First-principles data

With r²SCAN-D4//ωB97X-D3(BJ), we obtain for the gas-phase ligand-exchange reaction SnCl₄ + Al(C₂H₅)₃ → Sn(C₂H₅)Cl₃ + Al(C₂H₅)₂Cl (remark: not checked against measurements) a reaction enthalpy at 298 K of -119.6 kJ/mol.

Calculations on layered hexagonal (held flat) ZnO with Cd on 4.17% of the cation sites (stress-free, one quasi-random Zn46Cd2O48 cell) with DFT (PBEsol) (remark: not checked against measurements) yield an energy relative to the wurtzite phase of 120.7 meV per formula unit.

Calculations on interstitial H in amorphous In2O3 (charge +1, as a hydroxyl whose O is bonded to In at 2.19 Å, In at 2.31 Å, In at 2.47 Å, with the next O 2.05 Å from H) with DFT (r2SCAN) (remark: a learned potential made the glass; this method's wavenumbers just missed their lab check) yield a harmonic O-H stretch wavenumber of 3585 cm-1, a O-H bond length of 0.974 Å and a Bader charge of H of 0.60 e.

Calculations on Ti(CH3)Br3 adsorbed on Al-terminated Al3Ti(110) with RPBE//rev-vdW-DF2 (remark: the same calculation in rev-vdW-DF2 missed its lab check) yield a formation energy (against Ti(s), HBr(g), CH4(g) and H2(g)) of -3.76 eV.

With HSE06 on r²SCAN geometries, we obtain for an In atom (bonded to 6 O at 2.09 to 2.41 Å) in low-density amorphous structure of InGaZnO₄ at 4.75 grams per cubic centimetre (pristine, quenched model 6) (remark: such values missed their lab check, which had only other elements; a learned potential made the glass) a quadrupole coupling C_Q of ¹¹⁵In of 254 MHz.

With ωB97M-V//ωB97X-D3(BJ), we obtain for gaseous CoCp(C2H4)2 (name: (cyclopentadienyl)bis(ethylene)cobalt) (remark: not checked against measurements; the double hybrid and the other functionals disagree) an adiabatic ionization energy of 6.28 eV.

With r²SCAN-D4/SMD//B3LYP-D4, we obtain for the aqueous cleavage of the Si-N bond of Si(CH3)(OH)2-NHSiH3 (a cluster model of SiCN) by water (3 further explicit waters, in pure water, an alternative to the lowest path found, associative path) (remark: this method missed its lab check; ωB97M-V's Si-N barriers are far below those from measured etch rates) a Gibbs energy barrier at 25 °C (largest rise from the reactants or any minimum reached first) of 90.3 kJ/mol.

Calculations on atomic H adsorbed on Ir(111) precovered with 23.3 B per nm² (1.03 nm² cell) with optB88-vdW//rev-vdW-DF2 (remark: the same calculation in rev-vdW-DF2 missed its lab check on clean surfaces; the search may have missed a lower arrangement of the layer) yield a formation energy (against H2(g)) of -0.82 eV and a change in adsorption energy from the clean surface (positive if weaker) of -0.35 eV.

Calculations on the gas-phase EI fragmentation of (GaF₃)2 giving [GaF₃]⁺ + GaF₃ + 2e⁻ with B2GP-PLYP-D3(BJ)//ωB97X-D3(BJ) (remark: not checked against measurements) yield a thermochemical threshold energy at 0 K of 15.86 eV.

Calculations on a gold dopant on a tin site (Au_Sn) in rutile tin(IV) oxide with hybrid DFT (HSE06) (remark: a lower state may be missing; a further charge may be stable) yield a highest stable charge of 1 e and a lowest stable charge of -1 e.

With HSE06-D3(BJ)//r²SCAN+rVV10 with a ωB97M-V cluster correction, we obtain for the etch step (*Si)2SiCl2 → the surface without it + SiCl2(g) (SiCl2 leaving; once the site has reacted with 1 HCl) on Si(100)-(2×1), with one Cl on each dimer atom (1.18 nm² cell) (remark: not checked against measurements; includes the strain of a crowded layer) a reaction energy (to the adsorbed products, before desorption) of 2.26 eV.

With ωB97X-D3(BJ), we obtain for the transition state of the gas-phase reaction HF + Si(OH)3(Si(OH)3) → SiH(OH)3 + SiF(OH)3 (singlet path; second reactant: a molecular model of an oxygen vacancy, which is an Si-Si bond; surface modeled: silica) a Si-F distance (forming bond) of 2.17 Å and a Si-F Mayer bond order (forming bond) of 0.35.

Calculations on an O atom (bonded to 2 Ga and 1 Zn; to 3 Ga and 1 Zn without the defect; 2.82 Å from the defect) at interstitial H (charge -1; as a hydroxyl; nearest metals Zn at 2.4 Å, Ga at 2.4 Å, Ga at 2.9 Å, Ga at 3.1 Å and Ga at 3.6 Å) in amorphous gallium zinc oxide with an atomic Ga:Zn ratio of 5:1 with DFT (r2SCAN) (remark: not checked against measurements; a learned potential made the glass; metals trap two of the electrons, and in HSE06 such forms are almost never as stable as charge +1; includes a lasting rearrangement of the glass; without the cell's charged background, about 0.2 eV higher per unit of positive charge; with the core hole its sign may differ) yield an initial-state O 1s binding-energy shift (relative to its element's mean in the defect-free film) of -0.93 eV and an initial-state O 1s binding-energy shift (relative to the same atom without the defect) of -1.21 eV.

Calculations on a Ga atom (bonded to 4 O at 1.85 to 1.92 Å) (the higher in coupling of 2 such) in a-In–Ga–Zn–O with cation ratio In:Ga:Zn = 4:2:3 (pristine, quenched model 2) with HSE06 on r²SCAN geometries (remark: such values missed their lab check; a learned potential made the glass) yield a quadrupole coupling C_Q of ⁷¹Ga of 16.3 MHz.

Calculations on the reaction of adsorbed MoF with adsorbed H to give adsorbed Mo and adsorbed HF on the (321) surface of molybdenum with optB88-vdW//rev-vdW-DF2 (remark: this method puts whole depositions too far uphill) yield a reaction energy (each species adsorbed separately) of 1.99 eV.

With PBE0-D3(BJ)//ωB97X-D3(BJ), we obtain for the gas-phase ion-pair formation e⁻ + Ga(dmae) → Ga⁺ + dmae⁻ + e⁻ (dmae: 2-dimethylaminoethoxo) (remark: not checked against measurements) a thermochemical threshold energy at 0 K of 8.68 eV.